A two-dimensional (2D) nanosheet of CrGaS₂Br₂ (#25) (thickness 1 layer) was studied in LDA+U, where its largest spin moment on one atom equals 2.928 μB.

Within HSE06, a two-dimensional (2D) nanosheet of iron diiodide (at an in-plane biaxial strain of +0.5%) (remark: not the ground state) is found to have a largest spin moment on one atom of 3.583 μB.

Within PBEsol, Li2MnO2 (P-3m1) is found to have a largest spin moment on one atom of 4.146 μB.

rock-salt europium sulphide was studied in HSE03, where its largest spin moment on one atom equals 6.695 μB.

Within LDA, TiClF(11-20) (#194) (8.1 Å thick) is found to have a largest spin moment on one atom of 0.582 μB.

Sc₉Al₉SN₁₇ (#157) was studied in PBEsol, where its largest spin moment on one atom equals 0.325 μB.

A two-dimensional (2D) nanosheet of chromium silicon tritelluride was studied in r2SCAN, where its largest spin moment on one atom equals 3.331 μB.

Ti₂VFe₃ (#164) was studied in PBEsol, where its largest spin moment on one atom equals 0.340 μB, its Drude plasma energy (mean over directions) equals 3.975 eV, its Drude plasma energy (in the basal plane) equals 3.898 eV, its Drude plasma energy (along c) equals 4.125 eV, its resistivity times mean free path, ρλ (mean over directions) equals 9.743 10⁻¹⁶ Ω m² and its resistivity times mean free path, ρλ (in the basal plane) equals 10.10 10⁻¹⁶ Ω m².

spinel zinc thiochromite (#227) was studied in HSE06, where its largest spin moment on one atom equals 2.842 μB.

A hafnium dopant on a lanthanum site in LaLiOS (#129) (Hf doping level: 12.5%) was studied in PBE (remark: doubtful), where its largest spin moment on one atom equals 0.384 μB.

Li₆NiCl₈ (#225) was studied in PBE, where its largest spin moment on one atom equals 1.500 μB.

Within vdW-DF, pyrophanite (manganese metatitanate) (#148) is found to have a largest spin moment on one atom of 4.313 μB. In experiments on it, the ordered moment is 4.55 μB (trigonal, for Mn, 4.2 K).